Simulation summary

- clean monoclinic HfO2(-111) slab, surface O atom (bonded to 3 Hf, and to Sn of the adsorbate; 0.5 Å below the adsorbate-free surface's top heavy atom) beside the adsorbed product of the step Sn(NMe2)4 → Sn(NMe2)3* + NMe2*, adsorbed at an areal density of 0.76/nm²: r2SCAN+rVV10 (remark: the product may have lower forms) shortest bond length O-Hf 2.22 Å, longest bond length O-Hf 2.31 Å, bond length O-Sn (to the adsorbate) 2.40 Å